DFT results

HSE run on orthorhombic CuSrO2, shear strain of +3.38% between the [001] and [100] directions finished: density of states within about 0.2 eV of the Fermi level = 0.107 states/eV per atom
GGA-PBEsol run on SnInAg in C2/m, uniaxially strained by +1% along [001] finished: density of states within about 0.2 eV of the Fermi level = 0.448 states/eV per atom
GGA-PBEsol run on MnGeTe4 in C2/m finished: density of states within about 0.2 eV of the Fermi level = 0.587 states/eV per atom, spin polarisation near the Fermi level = 6.84 %, largest spin moment on one atom = 3.471 μB
LDA run on Co3Ge2Te2 in R-3m finished: density of states within about 0.2 eV of the Fermi level = 1.101 states/eV per atom, largest spin moment on one atom = 0.010 μB
GGA-PBEsol run on NaCl-type TbTe (remark: doubtful: the cells may be in different spin or electronic states, so their differences needn't come from the stated change) finished: density of states within about 0.2 eV of the Fermi level = 4.593 states/eV per atom, mean Fermi velocity = 0.710 10⁵ m/s, spin polarisation near the Fermi level = -91.50 %, largest spin moment on one atom = 5.519 μB
WC run on MgHf3N4 in I4/mmm, +2.25% uniaxial strain along [001] finished: density of states within about 0.2 eV of the Fermi level = 0.196 states/eV per atom
LDA run on AlCu4La5 in P4/mmm (remark: doubtful) finished: density of states within about 0.2 eV of the Fermi level = 0.936 states/eV per atom
r²SCAN run on A15 Nb finished: density of states within about 0.2 eV of the Fermi level = 1.357 states/eV per atom